Computed values

crystal, symmetry, theory, remark, enthalpy of formation [eV per atom]
Pb₂HfTiO₆, "Pmm2, orthorhombic", DFT-PBE, doubtful: it includes the strain energy of another functional's geometry, -2.44
VWN₂, "P6̄m2, hexagonal", DFT (LDA), doubtful: it includes the strain energy of another functional's geometry, -1.35
ZnSnO₂, "Pm, monoclinic", PBE+D3(BJ), -, -1.23
MgGaP2C2, Pmm2, DFT-PBEsol, -, 0.23
ZrSiGe₂O₈, "P1̄, triclinic", MACE-MPA-0 (machine-learned potential), -, -2.36
WSeTe, "P6̄m2, hexagonal", r2SCAN+D3(BJ), -, -0.32
GeC₃O₈, "C2, monoclinic", MACE-MPA-0 (machine-learned potential), -, -1.16
Hf₄Mo₂BN, "P3̄m1, trigonal", LAK, doubtful: it includes the strain energy of another functional's geometry, -0.34